Computed values

LAK on r²SCAN geometries gives an H atom (neighbours Zn at 1.59 Å (which has 3 O), Zn at 1.68 Å (3 O); nearest O at 2.51 and 2.57 Å) at an O vacancy holding one H (charge 0; as H on metal; the missing O was bonded to 2 In and 2 Zn; nearest metals Zn at 1.7 Å, Zn at 1.7 Å, In at 2.7 Å, Ga at 3.0 Å and In at 3.2 Å) in melt-quenched amorphous InGaZnO4 (quench rate 270 K/ps) (remark: a learned potential made the glass; the structure isn't a minimum in HSE06; it may ionize in a larger cell; this form is never the stable one in HSE06) a s contribution to the local spin moment in the PAW sphere of 0.002 electrons.